Computed values

| Compound | System | Functional | Remark | ETS(covered) − ETS(clean), both relative to the gas phase [eV] |
|---|---|---|---|---|
| reaction RuCp2* + O* → Ru(Cp)* + cyclo[CH(O)CHCHCHCH]* on Ru(0001) precovered with 5.0 O per nm² | lateral cell area: 1.59 nm² | r²SCAN+rVV10//rev-vdW-DF2 | the same calculation in rev-vdW-DF2 missed its lab check on clean surfaces' barriers; a lower path, on which other bonds change too, may exist; the barrier may be too low, as DFT didn't follow the whole path; the clean surface's value is doubtful; only an estimate, as no saddle converged; the clean surface's cell may differ in width | 1.40 |
| decomposition of surface-bound MoO2Br2 to surface-bound MoO2Br and Br on Mo(110) with 23.2 coadsorbed B atoms per nm² | lateral cell area: 1.12 nm² | optB88-vdW//rev-vdW-DF2 | the same calculation in rev-vdW-DF2 missed its lab check on clean surfaces' barriers; it binds differently on the clean surface | 4.77 |
| HCOOH(ads) → CHOH(ads) + O(ads) on Rh(111) at a CO precoverage of 6.0 nm⁻² | lateral cell area: 1.01 nm² | r²SCAN+rVV10//rev-vdW-DF2 | the same calculation in rev-vdW-DF2 missed its lab check on clean surfaces' barriers; the slab's lower magnetic state isn't used; the clean surface's value is doubtful | 0.02 |